Relaxed structures from a DFT study of Sn on Hf's site next to W on Hf's site in HfO2 (P21/c)

They can include metastable forms and reference structures, such as a clean host or a free molecule. Learned potentials proposed many of the starting structures, and made any amorphous part.

A periodic cell (Hf46O96SnW, charge +2), relaxed in HSE06:
144
Lattice="-4.2463 10.3485 -5.2284 4.2463 10.3485 5.2284 11.134 -5.1742 -5.2284" pbc="T T T"
W 7.764 7.493 -8.967
O 6.235 6.635 -8.207
O 6.654 4.07 -7.697
O 6.734 9.064 -7.738
O 8.537 1.719 -7.052
O 3.44 6.845 -7.075
O 8.403 6.871 -7.146
Hf 5.107 2.808 -6.754
Hf -0.03 7.982 -6.75
Hf 5.113 7.995 -6.758
Hf 7.357 0.223 -6.307
Hf 2.217 5.391 -6.321
Hf 2.215 10.564 -6.314
Hf 7.346 10.558 -6.306
Sn 7.392 5.302 -6.209
O 9.117 -0.869 -6.006
O 3.913 4.266 -6.002
O 9.106 4.291 -6.004
O 9.042 9.437 -6.015
O -1.224 9.488 -5.967
O 3.919 9.456 -6.009
O 10.971 -3.831 -5.36
O 5.821 6.458 -5.449
O 10.897 11.678 -5.351
O 5.785 1.332 -5.344
O 10.92 1.283 -5.345
O 0.65 6.508 -5.346
O 10.879 6.504 -5.347
O 0.622 11.669 -5.332
O 5.773 11.676 -5.334
O 6.268 3.834 -5.104
O 1.105 9.022 -5.1
O 6.232 9.007 -5.115
O 2.984 6.075 -4.453
O 8.109 0.888 -4.431
O 8.137 6.081 -4.438
O 2.948 11.23 -4.429
O 8.095 11.231 -4.438
O -2.24 11.35 -4.378
Hf 9.776 15.311 -4.171
Hf 9.796 -0.214 -4.112
Hf 9.842 4.945 -4.106
Hf 4.667 4.951 -4.143
Hf -0.41 10.117 -4.117
Hf 4.672 10.138 -4.133
Hf 9.808 10.149 -4.135
Hf 6.913 2.366 -3.686
Hf 12.034 2.357 -3.692
Hf 1.788 7.543 -3.712
Hf 6.924 7.561 -3.706
Hf 12.024 7.553 -3.706
Hf 1.77 12.717 -3.701
Hf 6.899 12.72 -3.7
Hf 12.046 12.73 -3.709
O 8.588 -1.66 -3.379
O 3.472 3.487 -3.388
O 8.618 3.478 -3.393
O 3.485 8.648 -3.398
O -1.658 8.696 -3.382
O 8.622 8.659 -3.396
O -1.828 13.741 -3.417
O 3.46 13.834 -3.395
O 8.631 13.817 -3.414
O 5.343 6.443 -2.768
O 10.458 1.244 -2.715
O 5.333 1.259 -2.723
O 0.21 6.443 -2.739
O 10.467 6.434 -2.72
O 0.159 11.607 -2.728
O 5.324 11.614 -2.726
O 10.477 11.648 -2.733
O 5.328 16.791 -2.722
O 5.795 -1.259 -2.486
O 0.665 3.923 -2.459
O 5.8 3.916 -2.497
O 10.945 3.907 -2.49
O 0.686 9.094 -2.508
O 5.811 9.098 -2.503
O 10.942 9.112 -2.494
O 0.55 14.248 -2.516
O 5.797 14.267 -2.496
O 2.52 1.685 -1.818
O 7.654 1.698 -1.812
O 12.782 1.694 -1.817
O 2.535 6.858 -1.829
O 7.653 6.881 -1.827
O 12.781 6.879 -1.83
O 2.493 12.064 -1.818
O 7.657 12.05 -1.829
O 2.51 17.232 -1.818
Hf -0.91 2.792 -1.556
Hf 4.237 2.791 -1.529
Hf 9.362 2.8 -1.513
Hf -0.876 7.957 -1.526
Hf 4.249 7.98 -1.536
Hf 9.361 7.988 -1.517
Hf -0.926 13.121 -1.499
Hf 4.224 13.154 -1.524
Hf 1.322 0.188 -1.148
Hf 1.368 5.404 -1.102
Hf 6.472 5.386 -1.097
Hf 11.576 5.396 -1.085
Hf 1.335 10.561 -1.086
Hf 6.463 10.57 -1.087
Hf 1.319 15.735 -1.094
O 3.031 4.258 -0.765
O 8.173 4.287 -0.783
O 13.313 4.307 -0.804
O 3.041 9.461 -0.803
O 8.169 9.463 -0.778
O 3.025 14.643 -0.791
O 4.867 6.471 -0.121
O 10.014 6.51 -0.108
O 4.885 11.676 -0.118
O 5.359 3.836 0.12
O 10.496 3.851 0.121
O 0.242 8.994 0.12
O 5.359 9.003 0.105
O 10.502 9.028 0.119
O 0.229 14.187 0.108
O 5.35 14.197 0.128
O 0.242 19.378 0.12
O 0.291 3.699 0.243
O 2.078 6.024 0.805
O 7.208 6.066 0.784
O 12.346 6.083 0.771
O 2.063 11.221 0.793
O 7.211 11.247 0.789
O 2.08 16.429 0.783
Hf 3.794 4.966 1.068
Hf 8.917 4.964 1.094
Hf 3.782 10.126 1.069
Hf 8.92 10.139 1.089
Hf 3.79 15.317 1.083
Hf 6.026 7.541 1.52
Hf 11.141 7.555 1.534
Hf 6.02 12.721 1.525
O 2.61 8.624 1.813
O 7.714 8.668 1.846
O 2.604 13.822 1.815
O 4.454 6.426 2.487
O 4.442 11.599 2.485
O 4.92 9.092 2.72
Hf 3.349 7.967 3.696

A periodic cell (Hf46O96SnW, charge +1, net moment 1 μB), relaxed in HSE06:
144
Lattice="-4.2463 10.3485 -5.2284 4.2463 10.3485 5.2284 11.134 -5.1742 -5.2284" pbc="T T T"
Hf 7.737 7.501 -8.953
O 6.036 6.442 -8.119
O 6.653 4.038 -7.739
O 6.67 9.078 -7.732
O 8.43 6.848 -7.068
O 3.386 6.881 -7.054
O 8.515 1.723 -7.048
Hf -0.021 7.968 -6.756
Hf 5.106 7.967 -6.772
Hf 5.126 2.81 -6.733
Hf 7.341 0.221 -6.308
Hf 2.211 5.389 -6.314
Hf 2.215 10.555 -6.311
Hf 7.332 10.555 -6.317
Sn 7.379 5.328 -6.237
O 9.046 -0.88 -6.026
O 3.924 4.282 -6.016
O 9.081 4.279 -6
O -1.226 9.437 -6.008
O 3.924 9.453 -6.013
O 9.038 9.459 -6.012
O 10.864 -3.896 -5.364
O 5.81 6.47 -5.407
O 5.769 1.343 -5.338
O 10.901 1.318 -5.344
O 0.644 6.5 -5.341
O 10.887 6.5 -5.343
O 0.641 11.674 -5.342
O 5.776 11.682 -5.335
O 10.912 11.694 -5.345
O 6.273 3.838 -5.122
O 1.109 9.017 -5.115
O 6.24 9.011 -5.109
O -2.166 11.235 -4.46
O 8.095 0.89 -4.438
O 2.976 6.068 -4.443
O 8.109 6.054 -4.406
O 2.961 11.23 -4.435
O 8.105 11.265 -4.444
Hf 9.801 -0.219 -4.144
Hf 4.668 4.961 -4.141
Hf 9.831 4.957 -4.114
Hf -0.458 10.133 -4.143
Hf 4.667 10.125 -4.138
Hf 9.803 10.144 -4.14
W 9.787 15.309 -4.148
Hf 6.917 2.366 -3.685
Hf 12.031 2.363 -3.699
Hf 1.774 7.547 -3.7
Hf 6.915 7.555 -3.701
Hf 12.025 7.555 -3.708
Hf 1.768 12.714 -3.699
Hf 6.889 12.721 -3.714
Hf 12.047 12.719 -3.695
O 8.581 -1.67 -3.4
O 3.488 3.478 -3.403
O 8.629 3.467 -3.395
O 3.48 8.647 -3.396
O -1.648 8.653 -3.395
O 8.614 8.662 -3.398
O -1.679 13.793 -3.396
O 3.482 13.822 -3.404
O 8.694 13.897 -3.433
O 5.339 6.439 -2.753
O 5.338 1.251 -2.724
O 10.463 1.254 -2.726
O 0.2 6.43 -2.73
O 10.458 6.44 -2.719
O 0.189 11.6 -2.725
O 5.346 11.615 -2.741
O 10.456 11.647 -2.732
O 5.324 16.776 -2.731
O 5.803 -1.269 -2.501
O 0.676 3.917 -2.504
O 5.808 3.919 -2.5
O 10.95 3.926 -2.481
O 0.679 9.087 -2.497
O 5.802 9.098 -2.493
O 10.928 9.113 -2.499
O 0.646 14.249 -2.492
O 5.816 14.264 -2.504
O 2.529 1.692 -1.836
O 7.657 1.7 -1.813
O 12.769 1.715 -1.807
O 2.525 6.865 -1.823
O 7.654 6.89 -1.812
O 12.771 6.876 -1.822
O 2.524 12.044 -1.826
O 7.667 12.083 -1.849
O 2.518 17.211 -1.828
Hf -0.902 2.8 -1.536
Hf 4.239 2.799 -1.526
Hf 9.362 2.803 -1.521
Hf -0.881 7.968 -1.525
Hf 4.233 7.977 -1.522
Hf 9.363 7.989 -1.522
Hf -0.939 13.127 -1.532
Hf 4.229 13.151 -1.528
Hf 1.342 0.223 -1.099
Hf 1.337 5.381 -1.089
Hf 6.465 5.393 -1.088
Hf 11.586 5.398 -1.086
Hf 1.331 10.563 -1.087
Hf 6.468 10.575 -1.093
Hf 1.327 15.725 -1.092
O 3.037 4.272 -0.781
O 8.186 4.3 -0.791
O 3.036 9.453 -0.779
O 8.176 9.48 -0.796
O 3.038 14.633 -0.79
O 13.34 4.334 -0.719
O 4.89 6.498 -0.118
O 10.071 6.507 -0.1
O 4.891 11.679 -0.125
O 0.221 3.813 0.104
O 5.365 3.841 0.119
O 10.511 3.852 0.122
O 0.239 9.01 0.124
O 5.363 9.025 0.124
O 10.485 9.026 0.118
O 0.221 14.192 0.113
O 5.362 14.195 0.111
O 0.153 19.409 0.182
O 2.079 6.05 0.8
O 7.216 6.064 0.788
O 12.427 6.058 0.803
O 2.077 11.238 0.791
O 7.216 11.249 0.776
O 2.078 16.41 0.794
Hf 3.777 4.934 1.096
Hf 8.916 4.959 1.094
Hf 3.788 10.135 1.089
Hf 8.914 10.136 1.091
Hf 3.794 15.308 1.086
Hf 6.016 7.541 1.527
Hf 11.149 7.561 1.541
Hf 6.021 12.725 1.519
O 7.721 8.653 1.826
O 2.599 13.822 1.822
O 2.59 8.664 1.854
O 4.436 6.425 2.5
O 4.454 11.608 2.489
O 4.916 9.079 2.758
Hf 3.349 7.962 3.704

A periodic cell (Hf46O96SnW, net moment 2 μB), relaxed in HSE06:
144
Lattice="-4.2463 10.3485 -5.2284 4.2463 10.3485 5.2284 11.134 -5.1742 -5.2284" pbc="T T T"
Hf 7.769 7.536 -8.934
O 6.173 6.464 -7.974
O 6.69 3.974 -7.697
O 6.685 9.104 -7.736
O 8.508 6.859 -7.066
O 8.525 1.707 -7.047
O 3.406 6.886 -7.042
Hf 5.115 2.815 -6.752
Hf -0.017 7.974 -6.756
Hf 5.136 7.974 -6.756
Hf 7.333 0.22 -6.315
Hf 2.219 5.395 -6.315
Sn 7.37 5.37 -6.259
Hf 2.223 10.56 -6.308
Hf 7.341 10.559 -6.316
O 9.043 -0.88 -6.025
O 3.934 4.303 -6.016
O 9.072 4.293 -6.006
O -1.206 9.457 -6.018
O 3.938 9.462 -6.018
O 9.06 9.475 -6.028
O 10.894 -3.845 -5.35
O 5.767 1.339 -5.342
O 10.898 1.33 -5.345
O 0.645 6.504 -5.344
O 5.811 6.522 -5.299
O 10.906 6.504 -5.343
O 0.648 11.676 -5.342
O 5.774 11.674 -5.342
O 10.892 11.675 -5.342
O 6.257 3.853 -5.109
O 1.116 9.017 -5.11
O 6.273 9.004 -5.119
O 8.086 0.886 -4.439
O 2.966 6.062 -4.432
O 8.103 6.086 -4.429
O -2.165 11.232 -4.448
O 2.973 11.228 -4.433
O 8.089 11.237 -4.435
Hf 9.799 -0.213 -4.143
Hf 4.676 4.966 -4.132
Hf 9.803 4.971 -4.123
Hf -0.457 10.133 -4.14
Hf 4.692 10.11 -4.145
Hf 9.783 10.13 -4.146
Hf 9.797 15.326 -4.133
Hf 6.908 2.372 -3.696
Hf 12.028 2.372 -3.701
Hf 1.774 7.549 -3.697
W 6.879 7.539 -3.678
Hf 12.03 7.548 -3.707
Hf 1.779 12.713 -3.7
Hf 6.904 12.721 -3.699
Hf 12.031 12.722 -3.7
O 8.608 -1.693 -3.403
O 3.489 3.469 -3.409
O 8.615 3.47 -3.4
O -1.641 8.646 -3.401
O 8.558 8.632 -3.43
O 3.48 8.651 -3.396
O -1.649 13.805 -3.402
O 3.484 13.826 -3.405
O 8.629 13.816 -3.407
O 5.333 1.254 -2.728
O 10.454 1.262 -2.731
O 0.203 6.43 -2.73
O 5.318 6.443 -2.729
O 10.457 6.44 -2.729
O 0.205 11.601 -2.729
O 5.336 11.593 -2.729
O 10.457 11.62 -2.732
O 5.333 16.78 -2.731
O 5.802 -1.258 -2.495
O 0.678 3.917 -2.502
O 5.8 3.918 -2.498
O 10.933 3.923 -2.492
O 0.678 9.089 -2.495
O 5.832 9.07 -2.519
O 10.892 9.097 -2.504
O 0.668 14.257 -2.494
O 5.808 14.265 -2.497
O 7.633 6.866 -1.891
O 2.524 1.697 -1.828
O 7.65 1.704 -1.818
O 12.771 1.71 -1.818
O 2.523 6.876 -1.816
O 12.77 6.887 -1.82
O 2.525 12.051 -1.821
O 7.651 12.059 -1.817
O 2.525 17.213 -1.832
Hf -0.896 2.807 -1.53
Hf 4.232 2.795 -1.527
Hf 9.363 2.8 -1.524
Hf -0.894 7.976 -1.524
Hf 4.236 7.974 -1.53
Hf 9.352 7.973 -1.541
Hf -0.912 13.134 -1.524
Hf 4.234 13.152 -1.527
Hf 1.333 0.213 -1.089
Hf 1.334 5.386 -1.086
Hf 6.455 5.382 -1.092
Hf 11.589 5.394 -1.085
Hf 1.335 10.561 -1.087
Hf 6.465 10.562 -1.093
Hf 1.325 15.732 -1.087
O 3.043 4.283 -0.79
O 8.172 4.294 -0.795
O 13.3 4.301 -0.794
O 3.047 9.466 -0.791
O 8.169 9.454 -0.796
O 3.042 14.636 -0.789
O 4.887 6.498 -0.116
O 10.005 6.511 -0.125
O 4.893 11.678 -0.118
O 0.229 3.843 0.108
O 5.366 3.842 0.117
O 10.49 3.845 0.12
O 0.233 9.019 0.122
O 5.366 9.016 0.108
O 10.488 9.022 0.114
O 0.232 14.191 0.12
O 5.365 14.193 0.115
O 0.23 19.366 0.127
O 2.077 6.049 0.799
O 7.221 6.078 0.765
O 12.322 6.058 0.796
O 2.084 11.233 0.796
O 7.21 11.23 0.785
O 2.082 16.415 0.789
Hf 3.787 4.948 1.093
Hf 8.921 4.962 1.084
Hf 3.793 10.132 1.086
Hf 8.92 10.133 1.088
Hf 3.794 15.31 1.084
Hf 6.018 7.543 1.526
Hf 11.148 7.556 1.532
Hf 6.022 12.719 1.523
O 2.607 8.642 1.821
O 7.728 8.648 1.824
O 2.599 13.827 1.823
O 4.448 6.426 2.498
O 4.449 11.606 2.496
O 4.923 9.088 2.731
Hf 3.347 7.978 3.707

A periodic cell (Hf46O96SnW, charge +2), relaxed in DD-r2SCAN (22% exact exchange):
144
Lattice="-4.2408 10.328 -5.2028 4.2408 10.328 5.2028 11.0645 -5.164 -5.2028" pbc="T T T"
W 7.699 7.48 -8.923
O 6.181 6.612 -8.151
O 6.612 4.058 -7.666
O 6.693 9.04 -7.711
O 8.337 6.866 -7.098
O 8.461 1.735 -6.999
O 3.391 6.85 -7.023
Hf 5.067 2.797 -6.721
Hf -0.046 7.961 -6.717
Hf 5.072 7.973 -6.726
Hf 7.303 0.217 -6.277
Hf 2.187 5.375 -6.29
Hf 2.186 10.538 -6.284
Hf 7.292 10.532 -6.276
Sn 7.339 5.291 -6.184
O 9.07 -0.849 -5.996
O 3.893 4.276 -5.991
O 9.056 4.302 -5.993
O 8.995 9.434 -6.004
O -1.222 9.484 -5.954
O 3.899 9.456 -5.999
O 5.775 6.442 -5.419
O 10.898 -3.82 -5.324
O 5.737 1.331 -5.313
O 10.845 1.284 -5.313
O 0.626 6.496 -5.315
O 10.807 6.492 -5.315
O 0.6 11.648 -5.303
O 5.725 11.653 -5.303
O 10.823 11.657 -5.32
O 6.234 3.825 -5.087
O 1.092 9.001 -5.081
O 6.196 8.985 -5.098
O 8.045 0.866 -4.393
O 2.944 6.041 -4.414
O 8.072 6.05 -4.405
O 2.909 11.186 -4.39
O 8.03 11.187 -4.4
O -2.247 11.312 -4.344
Hf 9.739 -0.211 -4.095
Hf 4.637 4.944 -4.125
Hf 9.783 4.937 -4.088
Hf -0.419 10.099 -4.099
Hf 4.64 10.12 -4.113
Hf 9.751 10.13 -4.114
Hf 9.72 15.281 -4.149
Hf 6.869 2.364 -3.67
Hf 11.964 2.355 -3.674
Hf 1.767 7.529 -3.694
Hf 6.879 7.546 -3.69
Hf 11.954 7.54 -3.688
Hf 1.751 12.695 -3.684
Hf 6.855 12.696 -3.682
Hf 11.973 12.709 -3.689
O 8.554 -1.679 -3.381
O 8.582 3.45 -3.395
O 3.461 3.459 -3.391
O 3.473 8.61 -3.4
O 8.586 8.62 -3.397
O -1.648 8.662 -3.382
O -1.815 13.699 -3.415
O 3.449 13.786 -3.396
O 8.596 13.767 -3.416
O 5.304 6.426 -2.751
O 10.395 1.234 -2.697
O 5.295 1.252 -2.706
O 0.195 6.427 -2.72
O 10.403 6.417 -2.703
O 0.147 11.581 -2.71
O 5.286 11.587 -2.708
O 10.412 11.618 -2.715
O 5.289 16.754 -2.704
O 5.768 -1.256 -2.479
O 0.663 3.916 -2.454
O 5.773 3.909 -2.492
O 10.893 3.899 -2.483
O 0.682 9.077 -2.5
O 5.784 9.08 -2.497
O 10.89 9.093 -2.488
O 0.55 14.218 -2.508
O 5.77 14.239 -2.489
O 2.491 1.698 -1.795
O 7.599 1.713 -1.787
O 12.701 1.71 -1.79
O 2.504 6.862 -1.802
O 7.598 6.883 -1.803
O 12.701 6.885 -1.802
O 7.603 12.044 -1.804
O 2.463 12.059 -1.791
O 2.48 17.216 -1.793
Hf -0.906 2.783 -1.548
Hf 4.215 2.782 -1.523
Hf 9.315 2.79 -1.505
Hf -0.874 7.94 -1.517
Hf 4.227 7.959 -1.529
Hf 9.314 7.966 -1.511
Hf -0.921 13.09 -1.492
Hf 4.202 13.123 -1.516
Hf 1.313 0.184 -1.142
Hf 1.355 5.388 -1.095
Hf 6.437 5.37 -1.092
Hf 11.518 5.38 -1.081
Hf 1.326 10.535 -1.081
Hf 6.428 10.543 -1.083
Hf 1.309 15.699 -1.089
O 3.027 4.266 -0.778
O 8.146 4.297 -0.798
O 13.264 4.319 -0.818
O 3.039 9.46 -0.817
O 8.143 9.461 -0.793
O 3.023 14.632 -0.806
O 4.838 6.46 -0.117
O 9.961 6.498 -0.103
O 4.855 11.654 -0.112
O 5.34 3.826 0.114
O 10.454 3.839 0.115
O 0.249 8.974 0.114
O 5.342 8.982 0.099
O 10.459 9.007 0.113
O 0.236 14.156 0.102
O 5.332 14.167 0.121
O 0.251 19.338 0.114
O 0.299 3.691 0.231
O 2.055 5.99 0.819
O 7.163 6.033 0.797
O 12.277 6.05 0.786
O 2.044 11.177 0.807
O 7.166 11.204 0.801
O 2.059 16.378 0.796
Hf 3.779 4.957 1.064
Hf 8.88 4.955 1.088
Hf 3.77 10.108 1.064
Hf 8.882 10.121 1.083
Hf 3.777 15.29 1.077
Hf 6 7.528 1.511
Hf 11.091 7.542 1.526
Hf 5.995 12.698 1.516
O 2.618 8.585 1.786
O 7.697 8.63 1.819
O 2.612 13.773 1.789
O 4.434 6.409 2.479
O 4.422 11.572 2.479
O 4.912 9.075 2.701
Hf 3.347 7.948 3.678

A periodic cell (Hf46O96SnW, charge +1, net moment 1 μB), relaxed in DD-r2SCAN (22% exact exchange):
144
Lattice="-4.2408 10.328 -5.2028 4.2408 10.328 5.2028 11.0645 -5.164 -5.2028" pbc="T T T"
Hf 7.674 7.493 -8.906
O 5.985 6.421 -8.063
O 6.608 4.029 -7.707
O 6.623 9.063 -7.699
O 8.439 1.743 -6.995
O 3.338 6.887 -7.002
O 8.358 6.852 -7.015
Hf 5.085 2.803 -6.701
Hf -0.037 7.95 -6.723
Hf 5.065 7.95 -6.736
Hf 7.286 0.219 -6.278
Hf 2.182 5.376 -6.283
Hf 2.186 10.533 -6.28
Hf 7.278 10.532 -6.286
Sn 7.321 5.319 -6.211
O 9 -0.857 -6.015
O 3.902 4.293 -6.003
O 9.03 4.293 -5.991
O -1.221 9.441 -5.997
O 3.902 9.456 -6.001
O 8.991 9.46 -6
O 5.762 6.459 -5.375
O 10.789 -3.885 -5.33
O 5.721 1.344 -5.306
O 10.826 1.321 -5.313
O 0.62 6.491 -5.31
O 10.813 6.491 -5.312
O 0.617 11.654 -5.311
O 5.727 11.663 -5.304
O 10.836 11.674 -5.314
O 6.238 3.832 -5.105
O 1.097 8.999 -5.095
O 6.202 8.993 -5.089
O 8.03 0.869 -4.399
O 2.936 6.038 -4.404
O 8.042 6.024 -4.372
O -2.181 11.195 -4.421
O 2.921 11.19 -4.396
O 8.041 11.225 -4.406
Hf 9.744 -0.213 -4.124
Hf 4.637 4.956 -4.122
Hf 9.77 4.952 -4.097
Hf -0.465 10.117 -4.122
Hf 4.635 10.111 -4.117
Hf 9.746 10.128 -4.12
W 9.732 15.28 -4.129
Hf 6.871 2.367 -3.669
Hf 11.96 2.365 -3.682
Hf 1.753 7.537 -3.682
Hf 6.87 7.543 -3.684
Hf 11.954 7.544 -3.69
Hf 1.748 12.695 -3.681
Hf 6.847 12.701 -3.695
Hf 11.975 12.699 -3.677
O 8.545 -1.685 -3.4
O 8.592 3.442 -3.396
O 3.477 3.453 -3.404
O -1.635 8.618 -3.397
O 3.468 8.612 -3.397
O 8.577 8.625 -3.399
O -1.667 13.75 -3.396
O 3.471 13.776 -3.405
O 8.652 13.852 -3.43
O 5.299 1.249 -2.706
O 10.398 1.25 -2.708
O 0.185 6.417 -2.712
O 5.3 6.426 -2.734
O 10.393 6.426 -2.701
O 0.175 11.577 -2.708
O 5.307 11.592 -2.722
O 10.392 11.62 -2.714
O 5.286 16.742 -2.713
O 5.775 -1.262 -2.494
O 0.673 3.913 -2.497
O 5.78 3.915 -2.494
O 10.897 3.921 -2.475
O 0.675 9.073 -2.49
O 5.775 9.083 -2.486
O 10.875 9.096 -2.492
O 0.643 14.225 -2.486
O 5.788 14.24 -2.496
O 2.498 1.71 -1.809
O 7.601 1.718 -1.787
O 12.688 1.732 -1.782
O 2.495 6.872 -1.797
O 7.599 6.896 -1.787
O 12.691 6.881 -1.797
O 2.493 12.041 -1.8
O 7.614 12.076 -1.824
O 2.487 17.199 -1.801
Hf -0.899 2.793 -1.528
Hf 4.216 2.792 -1.519
Hf 9.315 2.795 -1.514
Hf -0.881 7.952 -1.516
Hf 4.211 7.959 -1.515
Hf 9.316 7.97 -1.514
Hf -0.936 13.1 -1.524
Hf 4.207 13.123 -1.521
Hf 1.331 0.221 -1.093
Hf 1.325 5.369 -1.084
Hf 6.429 5.38 -1.084
Hf 11.525 5.386 -1.082
Hf 1.321 10.541 -1.083
Hf 6.433 10.552 -1.088
Hf 1.316 15.692 -1.087
O 3.035 4.285 -0.794
O 8.159 4.313 -0.805
O 3.034 9.455 -0.793
O 8.149 9.481 -0.81
O 3.035 14.626 -0.803
O 13.285 4.342 -0.73
O 4.86 6.489 -0.113
O 10.016 6.496 -0.095
O 4.861 11.66 -0.118
O 0.228 3.805 0.099
O 5.347 3.834 0.112
O 10.468 3.844 0.117
O 0.244 8.993 0.118
O 5.345 9.006 0.117
O 10.442 9.007 0.113
O 0.228 14.163 0.107
O 5.343 14.166 0.106
O 0.162 19.369 0.172
O 2.058 6.021 0.813
O 7.17 6.034 0.802
O 12.361 6.035 0.814
O 2.056 11.197 0.803
O 7.171 11.208 0.79
O 2.056 16.359 0.809
Hf 3.765 4.93 1.089
Hf 8.878 4.954 1.088
Hf 3.776 10.12 1.083
Hf 8.877 10.121 1.086
Hf 3.78 15.282 1.082
Hf 5.991 7.531 1.519
Hf 11.099 7.55 1.533
Hf 5.996 12.705 1.512
O 2.596 8.63 1.828
O 7.705 8.617 1.799
O 2.607 13.776 1.796
O 4.417 6.413 2.492
O 4.434 11.584 2.483
O 4.908 9.065 2.738
Hf 3.346 7.943 3.685

A periodic cell (Hf46O96SnW, net moment 2 μB), relaxed in DD-r2SCAN (22% exact exchange):
144
Lattice="-4.2408 10.328 -5.2028 4.2408 10.328 5.2028 11.0645 -5.164 -5.2028" pbc="T T T"
Hf 7.703 7.523 -8.888
O 6.117 6.444 -7.925
O 6.644 3.967 -7.665
O 6.636 9.086 -7.701
O 8.449 1.725 -6.994
O 3.354 6.893 -6.989
O 8.433 6.861 -7.012
Hf 5.073 2.807 -6.719
Hf -0.034 7.956 -6.722
Hf 5.091 7.956 -6.72
Hf 7.278 0.217 -6.284
Hf 2.188 5.382 -6.284
Hf 2.191 10.537 -6.278
Hf 7.285 10.535 -6.285
Sn 7.312 5.358 -6.231
O 8.997 -0.857 -6.013
O 3.913 4.315 -6.005
O 9.02 4.304 -5.995
O -1.203 9.459 -6.006
O 3.915 9.466 -6.007
O 9.01 9.473 -6.014
O 10.818 -3.835 -5.317
O 5.717 1.34 -5.31
O 10.823 1.33 -5.313
O 0.62 6.494 -5.312
O 5.764 6.507 -5.275
O 10.831 6.494 -5.312
O 0.622 11.656 -5.311
O 5.724 11.655 -5.311
O 10.817 11.655 -5.311
O 6.222 3.847 -5.093
O 1.102 8.999 -5.09
O 6.23 8.985 -5.096
O 8.019 0.864 -4.398
O 2.925 6.03 -4.393
O 8.039 6.053 -4.394
O -2.181 11.191 -4.408
O 2.931 11.188 -4.394
O 8.022 11.196 -4.396
Hf 9.741 -0.209 -4.122
Hf 4.643 4.959 -4.113
Hf 9.745 4.964 -4.105
Hf -0.465 10.117 -4.119
Hf 4.657 10.097 -4.123
Hf 9.726 10.114 -4.124
Hf 9.74 15.298 -4.112
Hf 6.862 2.372 -3.679
Hf 11.956 2.371 -3.682
Hf 1.752 7.538 -3.679
W 6.835 7.526 -3.661
Hf 11.959 7.537 -3.688
Hf 1.757 12.693 -3.681
Hf 6.858 12.7 -3.681
Hf 11.959 12.702 -3.681
O 8.571 -1.711 -3.404
O 3.477 3.442 -3.411
O 8.578 3.444 -3.401
O -1.629 8.61 -3.402
O 3.466 8.615 -3.397
O 8.522 8.601 -3.427
O -1.638 13.759 -3.402
O 3.471 13.781 -3.405
O 8.591 13.768 -3.408
O 5.293 1.251 -2.71
O 10.388 1.257 -2.712
O 0.188 6.416 -2.711
O 5.278 6.428 -2.712
O 10.393 6.425 -2.71
O 0.189 11.577 -2.711
O 5.295 11.571 -2.71
O 10.392 11.594 -2.712
O 5.293 16.745 -2.712
O 5.773 -1.252 -2.488
O 0.674 3.912 -2.494
O 5.772 3.913 -2.492
O 10.879 3.917 -2.485
O 0.674 9.074 -2.488
O 5.8 9.058 -2.509
O 10.841 9.08 -2.496
O 0.663 14.231 -2.487
O 5.779 14.24 -2.49
O 7.582 6.868 -1.867
O 2.492 1.715 -1.801
O 7.593 1.721 -1.793
O 12.69 1.726 -1.791
O 2.491 6.883 -1.79
O 12.688 6.894 -1.792
O 2.493 12.048 -1.794
O 7.595 12.055 -1.791
O 2.493 17.2 -1.804
Hf -0.894 2.798 -1.521
Hf 4.209 2.787 -1.519
Hf 9.315 2.792 -1.516
Hf -0.894 7.959 -1.516
Hf 4.212 7.957 -1.522
Hf 9.305 7.955 -1.533
Hf -0.912 13.105 -1.515
Hf 4.211 13.123 -1.519
Hf 1.321 0.21 -1.083
Hf 1.322 5.374 -1.081
Hf 6.419 5.369 -1.087
Hf 11.528 5.38 -1.08
Hf 1.323 10.538 -1.082
Hf 6.428 10.539 -1.087
Hf 1.314 15.698 -1.081
O 3.04 4.296 -0.804
O 8.144 4.304 -0.808
O 13.247 4.312 -0.808
O 3.044 9.468 -0.804
O 8.139 9.454 -0.808
O 3.038 14.627 -0.802
O 4.857 6.488 -0.111
O 9.951 6.501 -0.118
O 4.862 11.658 -0.111
O 0.235 3.833 0.105
O 5.347 3.834 0.111
O 10.446 3.836 0.114
O 0.239 9 0.115
O 5.346 8.997 0.104
O 10.444 9.003 0.108
O 0.237 14.161 0.114
O 5.346 14.165 0.109
O 0.237 19.327 0.12
O 2.055 6.018 0.813
O 7.175 6.048 0.778
O 12.25 6.025 0.811
O 2.061 11.191 0.81
O 7.163 11.189 0.8
O 2.059 16.363 0.805
Hf 3.773 4.943 1.088
Hf 8.883 4.957 1.08
Hf 3.779 10.116 1.082
Hf 8.881 10.116 1.084
Hf 3.779 15.284 1.08
Hf 5.991 7.532 1.518
Hf 11.097 7.544 1.524
Hf 5.995 12.698 1.516
O 2.613 8.605 1.794
O 7.709 8.612 1.798
O 2.607 13.78 1.796
O 4.427 6.412 2.491
O 4.428 11.582 2.49
O 4.913 9.073 2.713
Hf 3.343 7.959 3.689
